DFT results

| compound | case | theory | remark | energy of the molecule beside the bond before it reacts (relative to the free gas and the empty glass) [eV] |
|---|---|---|---|---|
| a-SiBCN containing 8 at.% H (Si28B24N54C8H10 cell) | reaction B-N + H2O → B-OH + H-N of one molecule with one B-N bond, at one 1.49 Å bond picked as typical, with the attacked B bonded to 2 N and 1 C, and the leaving N to 1 B and 2 Si at angles of 104° and 129° to the bond | r2SCAN+rVV10 | not checked against measurements; the glass is a bond-switching model; this glass's gap and easiest reactions may be those of defects | -0.73 |
| organosilicate glass (SiCOH) with two methyl groups to three Si (modelled as Si27C18O45H54) | reaction Si-CH3 + NH3 → Si-NH2 + CH4 of one molecule with one Si-CH3 bond, at one 1.84 Å bond picked as typical, with the attacked Si bonded to 3 O and 1 C, and the leaving C to 3 H and 1 Si at angles of 109°, 110° and 113° to the bond | r2SCAN on r2SCAN+rVV10 geometries | not checked against measurements; the glass is a bond-switching model | -0.09 |
| amorphous ZrO2 | reaction Zr-O + HCl → Zr-Cl + H-O of one molecule with one Zr-O bond, at one 2 Å bond picked for a low transition state, with the attacked Zr bonded to 6 O, and the leaving O to 2 Zr at an angle of 146° to the bond | r2SCAN on r2SCAN+rVV10 geometries | not checked against measurements; a learned potential made the glass; other bonds change too; the search is unsure in glasses with a metal | 1.23 |
| hydrogenated amorphous silicon carbonitride (SiCN:H) with 39% H (modelled as Si36N22C28H54) | reaction Si-H + H2O → Si-OH + H2 of one molecule with one Si-H bond, at one 1.48 Å bond picked for a low product, with the attacked Si bonded to 2 H, 1 N and 1 C, and the leaving H to 1 Si | r2SCAN on r2SCAN+rVV10 geometries | not checked against measurements; the glass is a bond-switching model | -0.25 |
| Si2N2O with an amorphous structure | reaction Si-O + HF → Si-F + H-O of one molecule with one Si-O bond, at one 1.63 Å bond picked for a low transition state, with the attacked Si bonded to 3 O and 1 N, and the leaving O to 2 Si at an angle of 120° to the bond | r2SCAN on r2SCAN+rVV10 geometries | not checked against measurements; a learned potential made the glass | -0.42 |
| AlN with an amorphous structure | reaction Al-N + NH3 → Al-NH2 + H-N of one molecule with one Al-N bond, at one 1.84 Å bond picked as typical, with the attacked Al bonded to 4 N, and the leaving N to 4 Al at angles of 85°, 126° and 129° to the bond | r2SCAN on r2SCAN+rVV10 geometries | not checked against measurements; a learned potential made the glass; other bonds change too; the search is unsure in glasses with a metal; includes a lasting rearrangement of the glass | 2.51 |
| Si22C22O33H66 supercell representing low-k OSG (SiCOH) with one terminal methyl per Si | reaction Si-O + HBr → Si-Br + H-O of one molecule with one Si-O bond, at one 1.65 Å bond picked for a low product, with the attacked Si bonded to 3 O and 1 C, and the leaving O to 2 Si at an angle of 128° to the bond | PBE0-D3(BJ) on r2SCAN+rVV10 geometries | not checked against measurements; the glass is a bond-switching model | -0.18 |
| FSG (SiOF) with 7 at.% F (modeled as Si36F8O68) | reaction Si-O + H2 → Si-H + H-O of one molecule with one Si-O bond, at one 1.62 Å bond picked as typical, with the attacked Si bonded to 4 O, and the leaving O to 2 Si at an angle of 142° to the bond | PBE0-D3(BJ) on r2SCAN+rVV10 geometries | not checked against measurements; the glass is a bond-switching model | -0.15 |